Calculated properties

1. Mo substitution for Si at the (101) TB in MnP-type NiSi, most stable site, solute coverage of 1 atom per 1.01 nm²: r2SCAN meta-GGA shortest Mo-Ni distance from the solute 2.39 Å, shortest Mo-Si distance from the solute 2.74 Å, Bader charge of the Mo solute 0.81 e, Hirshfeld magnetic moment of the Mo solute 0.00 μB, Voronoi volume of the Mo solute 14.7 Å³